Computed values

compound  space group  theory  maximum ρλ over the transport axes [×10⁻¹⁶ Ω m²]
Y2MgCu16  R3m  r2SCAN  12.1